Computed values

* Pb5S2Se3 (I4/mmm), -1.5% biaxial strain in the (001) plane: DFT-r2SCAN volume 27.6 Å³/atom
* magnesium aluminium oxide spinel, -2.4% biaxial strain in the (111) plane: DFT (LDA) theoretical band gap 5.55 eV
* Ca2AgCd (P4/mmm): PET-OMat-S (machine-learned potential) volume 27.3 Å³/atom
* double perovskite MgLa2GeO6, +1% uniaxial strain along [11-20]: DFT-r2SCAN (remark: doubtful: the cells may differ in a second way, such as a distortion that only some of them made, so their differences needn't come from the stated change) static dielectric constant 24.5
* HfV3Ga2N2 (P3m1): DFT-PBEsol (remark: without LO-TO splitting) highest zone-center phonon frequency 620 cm-1
* Mg2OS (Cm): GW (G₀W₀@r2SCAN) theoretical smallest direct gap 4.345 eV
* NaK3ZrSe4 (P-43m): PET-OMat-S+D3(BJ) (machine-learned potential) shear modulus (Hill average) 1.87 GPa, Young's modulus (Hill average) 5.34 GPa, elastic constant C11 22.23 GPa, elastic constant C12 7.19 GPa, elastic constant C44 0.33 GPa, Poisson's ratio (Hill average) 0.427
* wolframite-type indium orthovanadate, -1.5% biaxial strain in the (001) plane: DD-RSH-CAM theoretical smallest direct gap 3.971 eV
* VW2N3 (Cm): DFT (LDA) (remark: doubtful: it includes the strain energy of another functional's geometry) formation energy -0.94 eV/atom
* SrBaTi2N4 (P4mm): DFT-r2SCAN hole mass (harmonic mean over directions) 0.941 m_e
* CaLa2TiO6 (R-3): EV93 theoretical band gap 3.43 eV
* anatase titanium(IV) oxide (I41/amd), +1.5% uniaxial strain along [100]: PBEsol+U lowest optical phonon at the zone centre (negative if imaginary) 166.0 cm⁻¹, mean electronic relative permittivity 6.103, long-wavelength refractive index (mean over directions) 2.470; vs observed: unstrained TiO2 (anatase, I41/amd): electronic permittivity = 6.25 (at 600 nm), refractive index = 2.55 (visible)